r2SCAN+rVV10 run on unsupported 12-cation-layer (011) slab cleaved from ferroelectric o-ZrO₂ (Pca21), polar axis c, with 3 H2O taken up on each face and 1 × (H⁺ taken off on the positive face and H⁺ added on the negative face) per 38 Å² cell (remark: not checked against measurements; sensitive to the arrangement of H; the k-mesh can miss a band edge) finished: surface ionization energy at the positive end of the polarization = 6.49 eV, ionization energy of the negative polar surface = 5.99 eV, E_ea (positively polarised face) = 2.20 eV, depth of the conduction band minimum below the vacuum level of the negative polar face = 1.70 eV, theoretical bandgap (counting any surface states) = 4.29 eV